DFT results

## Ta2Ru3 (I4/mmm), (001) surface
r2SCAN meta-GGA results
H adsorption energy (r2SCAN): -0.549 eV

## PdPrSb2 (102) (P4/nmm)
r2SCAN meta-GGA results
surface energy: 0.77 J/m^2